First-principles data

Calculations on the (10-10) surface plane of La$_6$RhSn$_2$ (space group P-62m, hexagonal) (22.0 Å thin film) with SOGGA yield a density of states within about 0.2 eV of the Fermi level of 1.149 states/eV per atom.
With r²SCAN, we obtain for the (1 0 0) surface plane of Ru$_2$NiCuAl$_4$ (space group I4mm, tetragonal) (4.0 Å thin film) a density of states within about 0.2 eV of the Fermi level of 0.600 states/eV per atom.
Calculations on orthorhombic TiNbW2Al12 (space group Pmmm) with HSE03 yield a density of states within about 0.4 eV of the Fermi level of 0.284 states/eV per atom.
Calculations on the (110) surface of PdAgZn2 (space group Fm-3m) (8.7 Å film) with MACE-MPA-0 (machine-learned potential) yield a surface energy of 0.92 J/m².
Calculations on Ca$_3$Ir$_4$Sn$_4$ (space group I-43m, cubic) with HSEsol yield a calculated band gap of 0.00 eV.
With PBEsol+DMFT, we obtain for a neutral Bi interstitial in FeBi2F8 (space group C2/m) (33-atom cell) a largest lasting moment of a d shell in the paramagnet of 3.933 μB and a largest instantaneous moment of a d shell of 3.949 μB.
With HSE, we obtain for Sc$_2$Ti$_2$Ge$_2$N (space group I4/mmm, tetragonal) a density of states within about 0.2 eV of the Fermi level of 0.599 states/eV per atom.
Calculations on Ge substituting for Ta (GeTa) (13-fold site) in Ta$_2$Se (space group P4/nmm, tetragonal) (sublattice concentration 1/16) with r2SCAN+D3(BJ) yield a lattice constant a of 3.379 Å, a lattice constant c of 9.917 Å, a mean distance from the doped site to its 13 nearest neighbours of 2.997 Å and a change in volume per atom of 0.943 %.